RhCu5Al6 (Cmmm) by PBEsol => DOS near EF (about ±0.4 eV) 0.192 states/eV per atom
Ba₂PdGe (R3m, rhombohedral) by WC => computed band gap Eg 0.00 eV
Sr₂IrZn (R3m, rhombohedral), (112̄0) facet, film 6.5 angstroms in thickness by vdW-DF => vacuum work function 2.01 eV
PdPb₂, slab model of the (100) surface, thickness of about 14 Å, with substitution of the outermost Pb by Sn by HSE06 => vacuum work function 4.28 eV